Simulation summary

formula, symmetry, theory, lowest zone-center optical phonon frequency (negative if imaginary) [1/cm]
C12H10N2Te2, "P1, triclinic", r2SCAN+D3(BJ), 35.65
MgCd3SeTe3, Amm2, PET-MAD-S 1.6 (machine-learned potential), 29.31